ZrSi3C4 (space group R3m), on the lattice of TiSi3C4 / HSE06 / computed electronic band gap: 1.74 eV
GaAlBAs$_{3}$ (space group Imm2) / HSE06 / lattice parameter along the a axis: 3.762 Å / lattice constant b: 3.777 Å / length of lattice vector c: 16.55 Å / D$_{calc}$: 4.692 g/cc / nearest-neighbor distance averaged over all atoms: 2.300 Å
Sr$_{3}$AgPd$_{2}$Zn$_{3}$Ga$_{3}$ (space group Cm) / HSE06 / enthalpy of formation: -0.48 eV atom⁻¹
molybdenum mononitride (space group P6$_{3}$/mmc), (10$\bar{1}$0) plane strained biaxially by -1.2% / r2SCAN (remark: without LO-TO splitting) / highest phonon wavenumber at q = 0 (without LO–TO splitting): 626 cm^-1
Na4H2O2BrCl (space group Pm), -3% uniaxial strain along [010] / CAM-B3LYP / frequency of the lowest Γ-point optical mode (negative values denote imaginary frequencies): 69.45 cm^-1
SrAl (space group Pm$\bar{3}$m) / TM (remark: doubtful) / DOS near E$_{F}$ (about ±0.2 eV): 0.610 states/eV per atom / average electron speed at the Fermi level: 6.665 10⁵ m/s
Ba$_{2}$CaLaSb$_{2}$ (space group P$\bar{4}$m2) / PBEsol (remark: without LO-TO splitting) / highest phonon wavenumber at q = 0 (without LO–TO splitting): 165 cm^-1
La2C2SO (space group Cm) / PBEsol / volume per atom: 20.3 Å3/atom